Computed values

| crystal | space group | functional | computed bandgap energy [eV] |
|---|---|---|---|
| GdYbV2O8 | I-4m2 | HSE06 | 4.5 |